DFT (r2SCAN) predicts that langasite-type Ca3Ga3TaSi2O14 (remark: of the electrons alone, at long wavelengths) has a birefringence of 0.0672.
DFT (r2SCAN) predicts that monoclinic SmNbO4 (remark: of the electrons alone, at long wavelengths) has a birefringence of 0.108.